{"compound": "LiSrBi", "space_group": "P4/nmm", "system": "Cd replacing Li, site fraction 1/8", "method": "DFT (LDA)", "substitution energy [eV]": 1.34}
{"compound": "fluorite-type AuIn2", "system": "Ti replacing In, dopant: Ti, 25%", "method": "DFT-PBEsol", "average DOS within approximately ±0.4 eV of the Fermi level [states/eV per atom]": 0.510}
{"compound": "Ni5Al3", "space_group": "Pbam", "system": "(100) surface, 4.9 Å film", "method": "r²SCAN+rVV10", "workfunction [eV]": 4.57}
{"compound": "HfZr3Zn2In5", "space_group": "Pm", "method": "DFT-r2SCAN", "polycrystalline shear wave velocity [km/s]": 2.627, "elastic Debye temperature θD [K]": 316.3}